Simulation summary

Ga1 Li1 S2 (space group #122) by HSE06 -> density 2.917 g/cm^3, mean nearest-neighbour distance 2.322 Å, cell length a 5.574 Å, lattice constant c 10.32 Å, ⟨dNN⟩ (Li site, 4-fold coordination) 2.428 Å [expt.: Ga1 Li1 S2 (Pna21): density 2.94 g/cm³ (calculated X-ray density)]
Be4 O3 Te1 (space group #215) by HSE06 (remark: doubtful: it includes the strain energy of another functional's geometry) -> formation energy from the elements -1.5 eV per atom